| Compound | Symmetry | System | Theory | Result |
|---|---|---|---|---|
| rhombohedral InHgAsSe | R3m | point defect Ti_In, 1 in 7 | HSE06 hybrid DFT | calculated gap between filled and empty levels 0.312 eV; net spin moment of the cell 1 μB; largest spin moment on one atom 0.879 μB |
| tetragonal ordered BaIn₀.₅Ga₃.₅ | P-4m2 | - | DFT (PBEsol) | density of states within about 0.4 eV of the Fermi level 0.285 states/eV per atom |
| orthorhombic NiPt₃La₄ | Pmm2 | point defect Pd_Ni, 1 in 4 | r²SCAN+rVV10 | substitution energy -1.2 eV |
| monoclinic TlOsOCl₄ | C2/m | sheet, 2 layers | HSE06 hybrid DFT | work function 7.0 eV |